DFT results

We ran r2SCAN molecular dynamics on the recoil ejection of Br from the surface of initially bare amorphous InGaZnO4, then modified (added HBr: 3.4 per nm²) (kick along the outward normal to the Br atom, which has 1 Br-In bond to the surface and is outermost, 1.16 nm² cell at 0 K, one trajectory after a recoil of 4.614 eV) (remark: the fragment may still share charge with the slab where its flight was stopped; a learned potential made the glass) and found that its E⊥(Br) at t = 155.8 fs is 0.98 eV.

When substitutional zinc in diamond (C) (charge -1, spin 1/2, about C3v symmetry, nucleus: C with 4 C at 1.53 to 1.55 Å, 2.35 Å from the atom with the most spin, mean of 3 alike) is calculated with HSE06, the smallest-magnitude principal component of the carbon-13 HFC tensor is 24.1 MHz, the middle principal component of the carbon-13 HFC tensor (ordered by magnitude) is 24.4 MHz, the principal ¹³C hyperfine coupling constant of largest magnitude is 38.6 MHz and the core-polarization contribution to the ¹³C isotropic hyperfine coupling constant is -4.59 MHz.

When the ScBr3·(CH3)3CNH2 adduct preceding gas-phase protolysis to Sc((CH3)3CNH)Br2 and HBr (singlet) is calculated with PW6B95-D3(BJ)//ωB97X-D3(BJ) (remark: not checked against measurements), the enthalpy at 298 K with respect to the infinitely separated reactants is -172.2 kJ/mol.

We ran r2SCAN+rVV10 on WCl6/m-HfO2(-111) (clean surface) (coverage 0.76 per nm², intact) (remark: at best metastable, as a reacted form is lower in r2SCAN+rVV10; a bond of the surface opens) and found that its shortest bond length between an Cl atom of the adsorbate and an Hf atom of the surface is 2.56 Å, its shortest bond length between an W atom of the adsorbate and an O atom of the surface is 1.85 Å and its largest Δd(W-Cl) on adsorption is 0.333 Å.